First-principles data

Crystal; Space group; Case; Method; Remark; Result
L12 VRh₃; -; (001) biaxial strain, ε = -0.8%; DFT (PBEsol); -; "average band velocity magnitude at EF 4.922 10⁵ m/s; strain energy per atom 2.664 meV atom⁻¹; average in-plane stress (σxx + σyy)/2 (tensile > 0) -4.012 GPa"
TaSn; P63/mmc; -; DFT (LDA); doubtful; average band velocity magnitude at EF 2.835 10⁵ m/s
S; Pm-3m; -; hybrid DFT (HSE06); doubtful; average band velocity magnitude at EF 17.63 10⁵ m/s
LiBi; P6₃/mmc; -; DFT (LDA); -; "average band velocity magnitude at EF 6.608 10⁵ m/s; total-energy difference E − E_P4/mmm 180.9 meV atom⁻¹"
Au₃Ag; Pmm2; -; LDA (VWN); -; average band velocity magnitude at EF 10.64 10⁵ m/s
MgAu₂Ga; Fm-3m; same cell size and shape as MgAu₂Al; hybrid DFT (HSE06); doubtful; average band velocity magnitude at EF 14.50 10⁵ m/s
CoNiIn₂; P3m1; same cell size and shape as AgNiIn₂; rSCAN; doubtful; average band velocity magnitude at EF 3.778 10⁵ m/s
Nb₂MoRu; Fm-3m; -; hybrid DFT (HSE06); doubtful; average band velocity magnitude at EF 5.009 10⁵ m/s